{"compound": "InAlPAs", "space_group": "R3m", "system": "(11-20) surface, 10.1 Å film", "method": "r2SCAN", "remark": "doubtful: it includes the strain energy of another functional's geometry", "γ_surf [J m⁻²]": 0.66}
{"compound": "Hg2Zn7S3Te6", "space_group": "Cm, monoclinic", "method": "r2SCAN", "crystallographic density D_x [g/cm³]": 5.913, "nearest-neighbor distance averaged over all atoms [Å]": 2.515, "unit-cell parameter a [Å]": 7.352, "b lattice parameter [Å]": 12.71, "unit-cell parameter c [Å]": 10.34, "cell angle beta (conventional cell) [degrees]": 90.22}
{"compound": "Al2ScIn3N6", "space_group": "P31m, trigonal", "system": "Mg_In center, substituted fraction x = 1/9", "method": "r2SCAN+rVV10", "calculated largest spacing between adjacent energy levels near the Fermi level [eV]": 1.917, "calculated energy gap between occupied and unoccupied states [eV]": 0.000}
{"compound": "α-quartz GeO2", "space_group": "P3_221, trigonal", "system": "(0001) face, thickness t = 9.6 Å", "method": "WC", "E_vac − E_VBM [eV]": 8.15}
{"compound": "Au2Ti", "space_group": "I4/mmm, tetragonal", "system": "(110) face, thickness t = 4.8 Å", "method": "LDA", "remark": "doubtful", "electron work function [eV]": 4.88}
{"compound": "ZnHf4Si", "space_group": "I422, tetragonal", "system": "(100) face, thickness t = 13.2 Å", "method": "PBE", "γ_surf [J m⁻²]": 2.16}
{"compound": "ZrTi2C3", "space_group": "P-3m1", "system": "P substituting for C (next to 3 Ti and 3 Zr), 1 in 12", "method": "PBE", "substitutional energy [eV]": 0.58}
{"compound": "ordered K0.5Li0.5Ta0.5Nb0.5O3", "space_group": "C2, monoclinic", "method": "PBEsol", "remark": "doubtful", "hole effective mass (harmonic mean over directions) [m₀]": 1.658}
{"compound": "ordered Mg0.5Zn0.5Te", "space_group": "Pmn2_1, orthorhombic", "system": "(100) face, thickness t = 6.7 Å", "method": "MACE-MPA-0 (machine-learned potential)", "γ_surf [J m⁻²]": 0.22}
{"compound": "Nb2SC MAX phase", "system": "neutral v_Nb center, 32-atom supercell", "method": "PBEsol", "density of electronic states g(E) within roughly 0.4 eV on either side of the Fermi level [states/eV per atom]": 0.381}
{"compound": "CoNiSi4", "space_group": "R-3m", "system": "neutral Si-on-Ni antisite, 24-atom cell", "method": "PBE", "density of electronic states g(E) within roughly 0.4 eV on either side of the Fermi level [states/eV per atom]": 0.265}
{"compound": "GaN", "system": "neutral N_Ga center, 36-atom simulation cell, Ga-rich chemical potentials", "method": "WC", "remark": "doubtful: it includes the strain energy of another functional's geometry", "E_f [eV]": 8.74}
{"compound": "monoclinic SnK2Cl6", "system": "Cs_K center, substituted fraction x = 1/8", "method": "PBEsol", "substitutional energy [eV]": -0.19}
{"compound": "PtHfSe3Te", "space_group": "Pm, monoclinic", "system": "ultrathin sheet, 1 monolayer", "method": "PBE+D3(BJ)", "remark": "doubtful", "electron work function [eV]": 4.48}
{"compound": "Al6NiCo2Ru3", "space_group": "P-3m1, trigonal", "system": "(10-10) face, thickness t = 3.6 Å", "method": "PBEsol", "electron work function [eV]": 4.52}
{"compound": "MnBr2", "system": "Li_Mn center in a sheet, Li doping level: 25%", "method": "r2SCAN", "electron work function [eV]": 6.53}